{"formula": "Zn₂SnO₄ (P₄₁₂₂) doped with 1.5×10^21 cm^-3 In on Zn sites (6.25% substitution)", "case": "ordered array of neutral impurities, 6 nearest-neighbor O, pure host's r2SCAN lattice, local symmetry 2, spin-orbit coupling neglected", "xc": "TASK on r2SCAN geometries", "remark": "the same calculation in HSE06 missed its lab check; another form is close in energy, and other methods may prefer it", "calculated change in the band gap (undoped host with as many electrons in jellium) [eV]": -0.055, "rise of the absorption edge (undoped host with as many electrons in jellium) [eV]": 1.244, "optical effective mass (undoped host with as many electrons in jellium) [m_e]": 0.481, "unscreened plasma energy (undoped host with as many electrons in jellium) [eV]": 2.10}
{"formula": "F-43m AlP host with sulfur incorporated at 3.12% of the phosphorus lattice positions (7.6×10²⁰ cm⁻³)", "case": "periodic charge-neutral doping, pristine r2SCAN lattice constants, SOC not included", "xc": "TASK on r2SCAN geometries", "remark": "the same calculation in HSE06 missed its lab check", "calculated change in the band gap (undoped host with as many electrons in jellium) [eV]": -0.049, "optical effective mass (undoped host with as many electrons in jellium) [m_e]": 0.400, "unscreened plasma energy (undoped host with as many electrons in jellium) [eV]": 1.62}
{"formula": "F-43m InP host with mercury incorporated at 3.12% of the indium lattice positions (6.1×10²⁰ cm⁻³)", "case": "periodic impurity array (q = 0), undoped r2SCAN+rVV10 latt. params., w/o SOC", "xc": "HSE06 on r2SCAN geometries", "remark": "this method missed its lab check", "calculated change in the band gap (undoped host with as many holes in jellium) [eV]": -0.007, "rise of the absorption edge (undoped host with as many holes in jellium) [eV]": 0.332, "optical effective mass (undoped host with as many holes in jellium) [m_e]": 0.495, "unscreened plasma energy (undoped host with as many holes in jellium) [eV]": 1.31}
{"formula": "Al_Zn-doped cubic ZnS (F-43m) at 3.12% Zn-site occupancy (8.0×10^20 cm^-3)", "case": "periodic charge-neutral doping, pristine r2SCAN lattice constants, SOC not included", "xc": "HSE06 on r2SCAN geometries", "remark": "this method missed its lab check", "calculated change in the band gap (undoped host with as many electrons in jellium) [eV]": -0.094}
{"formula": "wurtzite CdSe (P63mc) with Al on 6.25% of the Cd sites (1.1×10²¹ cm⁻³)", "case": "periodic array of neutral dopants, at the undoped r2SCAN+rVV10 lattice, no spin-orbit coupling", "xc": "LAK on r2SCAN geometries", "remark": "the same calculation in HSE06 missed its lab check", "calculated change in the band gap (undoped host with as many electrons in jellium) [eV]": -0.008, "rise of the absorption edge (undoped host with as many electrons in jellium) [eV]": 1.495, "optical effective mass (undoped host with as many electrons in jellium) [m_e]": 0.472, "unscreened plasma energy (undoped host with as many electrons in jellium) [eV]": 1.79}
{"formula": "2H-MoSe2 (P63/mmc) with P on 1% of the Se sites (3.2×10²⁰ cm⁻³)", "case": "bulk layered crystal, periodic array of neutral dopants, at the undoped r2SCAN+rVV10 lattice, no spin-orbit coupling", "xc": "TASK on r2SCAN+rVV10 geometries", "remark": "the same calculation in HSE06 missed its lab check", "calculated change in the band gap (undoped host with as many holes in jellium) [eV]": 0.003, "optical effective mass (undoped host with as many holes in jellium) [m_e]": 0.911, "unscreened plasma energy (undoped host with as many holes in jellium) [eV]": 0.699}
{"formula": "BAs (F-43m) with a substitutional zinc concentration of 1.1×10²¹ cm⁻³ (3.12% of the boron sublattice)", "case": "periodic array of neutral dopants, at the undoped r2SCAN lattice, no spin-orbit coupling", "xc": "DFT (r2SCAN)", "remark": "the same calculation in HSE06 missed its lab check", "calculated change in the band gap (undoped host with as many holes in jellium) [eV]": 0.019, "optical effective mass (undoped host with as many holes in jellium) [m_e]": 0.348, "unscreened plasma energy (undoped host with as many holes in jellium) [eV]": 2.13}
{"formula": "Si-substituted γ-InSe (R3m, 6.25% Si on the In site, 1.1×10²¹ cm⁻³)", "case": "bulk, supercell with neutral dopants, site next to 3 Se and 1 In in the upper (+z) half-layer, fixed undoped r2SCAN+rVV10 lattice, Wyckoff site symmetry 3m, spin-orbit coupling omitted", "xc": "r2SCAN on r2SCAN+rVV10 geometries", "remark": "the same calculation in HSE06 missed its lab check; another form is close in energy, and other methods may prefer it", "calculated change in the band gap (undoped host with as many electrons in jellium) [eV]": -0.010}
{"formula": "F-43m InSb host with silicon incorporated at 1.56% of the antimony lattice positions (2.3×10²⁰ cm⁻³)", "case": "periodic impurity array (q = 0), undoped r2SCAN+rVV10 latt. params., w/o SOC", "xc": "TASK on r2SCAN geometries", "remark": "the same calculation in HSE06 missed its lab check", "calculated change in the band gap (undoped host with as many holes in jellium) [eV]": 0.002, "rise of the absorption edge (undoped host with as many holes in jellium) [eV]": 0.272, "optical effective mass (undoped host with as many holes in jellium) [m_e]": 0.353, "unscreened plasma energy (undoped host with as many holes in jellium) [eV]": 0.938}
{"formula": "S-substituted GaAlAs₂ (P-4m2, 6.25% of the As sublattice, dopant concentration 1.4×10²¹ cm⁻³)", "case": "long-range-ordered alloy, regularly spaced neutral dopants, constrained to the pristine r2SCAN cell, no SO coupling", "xc": "TASK on r2SCAN geometries", "remark": "the same calculation in HSE06 missed its lab check", "calculated change in the band gap (undoped host with as many electrons in jellium) [eV]": -0.034}
{"formula": "F-43m GaP host with cadmium incorporated at 3.12% of the gallium lattice positions (7.7×10²⁰ cm⁻³)", "case": "periodic charge-neutral doping, pristine r2SCAN lattice constants, SOC not included", "xc": "HSE06 on r2SCAN geometries", "remark": "this method missed its lab check", "calculated change in the band gap (undoped host with as many holes in jellium) [eV]": 0.001, "optical effective mass (undoped host with as many holes in jellium) [m_e]": 0.449, "unscreened plasma energy (undoped host with as many holes in jellium) [eV]": 1.54}
{"formula": "orthorhombic Pmc2₁ MgZnO₂ with In at 2.6×10²¹ cm⁻³ on 12.5% of Zn sites", "case": "long-range-ordered alloy, regularly spaced neutral dopants, constrained to the pristine r2SCAN cell, no SO coupling", "xc": "HSE06 on r2SCAN geometries", "remark": "this method missed its lab check", "calculated change in the band gap (undoped host with as many electrons in jellium) [eV]": -0.304, "rise of the absorption edge (undoped host with as many electrons in jellium) [eV]": 1.417, "optical effective mass (undoped host with as many electrons in jellium) [m_e]": 0.547, "unscreened plasma energy (undoped host with as many electrons in jellium) [eV]": 2.58}